Calculated properties

crystal & space group & method & electron group velocity at the Fermi surface [10⁵ m/s] \\
\hline
Y2ThRu6 & C2/c & DFT (r2SCAN) & 2.88 \\
Hf₃Pd & Cmcm, #63 & DFT (r2SCAN) & 2.30 \\
NdPdSn & P6̄2m, #189 & DFT (r2SCAN) & 4.14 \\
Sc₆Ni₇Ga₁₆ & Fm3̄m, #225 & DFT (r2SCAN) & 2.30 \\
YPdGa₂ & Cmcm, #63 & DFT (r2SCAN) & 6.13 \\
Ni₃Ga₄ & Ia3̄d, #230 & DFT (r2SCAN) & 3.78 \\
PaOs₂ & P6₃/mmc, #194 & DFT (r2SCAN) & 1.85 \\
UNi₃ & P6₃/mmc, #194 & DFT (r2SCAN) & 1.52 \\
CaY₄Ga₃ & I4/mcm, #140 & DFT (r2SCAN) & 1.98 \\
Ti₃In & I4/mmm, #139 & DFT (r2SCAN) & 2.28 \\
Pa₅Ni₄In & P4/m, #83 & DFT (r2SCAN) & 2.61 \\
HoScGa & Pnma, #62 & DFT (r2SCAN) & 2.67 \\
HfZr₂Pd & Cmcm, #63 & DFT (r2SCAN) & 2.35 \\
G-phase Ti₆Ni₁₆Si₇ & - & DFT (r2SCAN) & 1.67 \\
Sc₇Ni₂Ga & Pmmn, #59 & DFT (r2SCAN) & 0.98 \\